Computed values

At the DFT-r2SCAN level, N16 Y1 Zr11 (Pm, monoclinic) shows a volume of 12.7 Å³/atom.
According to r2SCAN+D4, Bi1 Cu1 Li1 S4 Sb1 (Pmn2_1, orthorhombic) has a volume of 21.6 Å³/atom.